Within HSE06 hybrid DFT, a neutral vacant Si site in La4Si3 [I-43d, #220] (La-rich limit, 28-atom supercell) (remark: doubtful: it includes the strain energy of another functional's geometry) is found to have an energy of formation of 0.44 eV.

A neutral vacant Si site (next to 4 Mo, 5 Si and 1 W) in NbWMo2Si8 [I4/mmm, #139] (pure-element reservoirs, 24-atom supercell) was studied in SCAN+rVV10, where its energy of formation equals 3.27 eV.

Within PET-OMat-S (machine-learned potential), a neutral vacant Sc site (11-fold site) in Sc5Pd2As [Fmmm, #69] (pure-element reservoirs, 32-atom supercell) is found to have an energy of formation of 2.05 eV.

A neutral Ti-on-P antisite in TiPt5P [P4/mmm, #123] (pure-element reservoirs, 28-atom supercell) was studied in BEEF-vdW (remark: doubtful: it includes the strain energy of another functional's geometry), where its energy of formation equals -0.22 eV.

Within r2SCAN meta-GGA, a neutral vacant Se site (next to 1 Hf and 2 Ti) in a sheet of HfTiVSe6 (pure-element reservoirs, 27-atom supercell) is found to have an energy of formation of 1.16 eV.

Within DFT (PBEsol), a neutral Si vacancy (next to 1 C) in GeSiC [Cm] (36-atom cell, from the pure elements) is found to have an energy of formation of 0.58 eV.

A neutral vacant Ga site (4-fold site) in La2Ag4ZnGa3 [P-4m2, #115] (pure-element reservoirs, 30-atom supercell) was studied in DFT-LDA (remark: doubtful: it includes the strain energy of another functional's geometry), where its energy of formation equals 1.82 eV.

Within DFT (PBEsol), a neutral vacant Ca site (site 2 of 3) in Ca5Mg [P-6m2, #187] (Mg-rich limit, 24-atom supercell) is found to have an energy of formation of 0.77 eV.

A neutral Ge-on-Ga antisite in ZnGa2GeO6 [P-3m1] (40-atom cell, from the pure elements) was studied in HSE06 hybrid DFT (remark: doubtful: it includes the strain energy of another functional's geometry), where its energy of formation equals 2.05 eV.

A neutral vacant Sr site in Rb2SrCaAs2 [P-4m2, #115] (pure-element reservoirs, 24-atom supercell) was studied in HSE06 hybrid DFT (remark: doubtful: it includes the strain energy of another functional's geometry), where its energy of formation equals 4.34 eV.

A neutral Cu interstitial in NbVI6 [P-31m] (24-atom cell, from the pure elements) was studied in rVV10 (remark: doubtful), where its energy of formation equals 0.96 eV.

Within DFT (PBEsol), a neutral H interstitial in RhPd8 [I4/mmm, #139] (Rh-rich limit, 27-atom supercell) is found to have an energy of formation of -0.22 eV.

A neutral vacant Ti site (site 2 of 2) in Ti3CrN4 [R-3m, #166] (pure-element reservoirs, 32-atom supercell) was studied in DFT (PBEsol), where its energy of formation equals 3.79 eV.

Within r2SCAN meta-GGA, a neutral vacant Al site in La6Al2O [Fm-3m, #225] (pure-element reservoirs, 36-atom supercell) (remark: doubtful) is found to have an energy of formation of 2.68 eV.

Within r2SCAN meta-GGA, a neutral Bi-on-Sr antisite (site 3 of 3) in Sr7Bi3O2 [I4/mmm, #139] (pure-element reservoirs, 24-atom supercell) is found to have an energy of formation of 1.94 eV.

A neutral vacant Au site (site 4 of 4) in Au3CuSn4 [P-3m1, #164] (pure-element reservoirs, 48-atom supercell) was studied in PET-OMat-S (machine-learned potential), where its energy of formation equals 0.71 eV.

Within DFT-LDA, a neutral vacant N site in U2AsN2 [P-3m1, #164] (pure-element reservoirs, 30-atom supercell) (remark: doubtful: it includes the strain energy of another functional's geometry) is found to have an energy of formation of 4.17 eV.

A neutral vacant Te site (site 2 of 4) in a sheet of rhenium ditelluride (ReTe2) (Te-rich limit, 36-atom supercell) was studied in PET-OMat-S (machine-learned potential), where its energy of formation equals 2.54 eV.

Within r²SCAN+D3(BJ)-ATM, a neutral Hf vacancy (next to 6 C) in Hf3Zr3C4N2 [P-3m1] (36-atom cell, from the pure elements) is found to have an energy of formation of 8.34 eV.

Within DFT (PBEsol), a neutral Te vacancy (site 2 of 3) in Ag3SiTe4 [Pmn21] (32-atom cell, from the pure elements) is found to have an energy of formation of 1.58 eV.

Within DFT-LDA, a neutral vacant Ni site (site 2 of 3) in Co5Ni3Si4 [Pm, #6] (pure-element reservoirs, 24-atom supercell) (remark: doubtful: it includes the strain energy of another functional's geometry) is found to have an energy of formation of 1.44 eV.

A neutral Sb-on-Sr antisite (site 1 of 2) in Sr8BiSb5 [I-4] (28-atom cell, from the pure elements) was studied in PET-OMat-S (machine-learned potential), where its energy of formation equals 1.84 eV.

Within r²SCAN+rVV10, a neutral C vacancy (site 3 of 3) in Ti5Nb3C4 [Cm] (24-atom cell, from the pure elements) is found to have an energy of formation of 2.87 eV.

Within HSE06 hybrid DFT, a neutral Sn-on-Ge antisite in SnGeTe2 [Fdd2] (32-atom cell, from the pure elements) (remark: doubtful: it includes the strain energy of another functional's geometry) is found to have an energy of formation of -0.45 eV.

A neutral C interstitial in VWRh6 [P-6m2, #187] (pure-element reservoirs, 24-atom supercell) was studied in r2SCAN meta-GGA, where its energy of formation equals 1.72 eV.

Within SevenNet-l3i5 (machine-learned potential), a neutral As vacancy in Ga5AlN5As [P3m1] (48-atom cell, from the pure elements) is found to have an energy of formation of 0.12 eV.

A neutral Cu vacancy (next to 2 Cu and 6 Sn) in AuCu6Sn5 [Pm] (24-atom cell, from the pure elements) was studied in MACE-MPA-0 (machine-learned potential), where its energy of formation equals 0.42 eV.

Within r²SCAN+rVV10, neutral interstitial Cs in CsK2CoO2 [I4/mmm, #139] (pure-element reservoirs, 30-atom supercell) is found to have an energy of formation of 3.38 eV.

Within r²SCAN+SOC, a neutral vacant Se site in Sc5Se4 [I4/m, #87] (Sc-rich limit, 27-atom supercell) is found to have an energy of formation of 1.35 eV.

Within HSE06 hybrid DFT, a neutral vacant Sn site (12-fold site) in Sr3Pd4Sn7 [P-1, #2] (pure-element reservoirs, 28-atom supercell) (remark: doubtful: it includes the strain energy of another functional's geometry) is found to have an energy of formation of 1.03 eV.

A neutral Al-on-P antisite in In2Al2PSb3 [Pm, #6] (pure-element reservoirs, 32-atom supercell) was studied in DFT-LDA (remark: doubtful: it includes the strain energy of another functional's geometry), where its energy of formation equals 1.65 eV.

A neutral vacant Ag site in TiAg2Al9 [P4/mmm, #123] (pure-element reservoirs, 48-atom supercell) was studied in r²SCAN+D3(BJ), where its energy of formation equals 0.23 eV.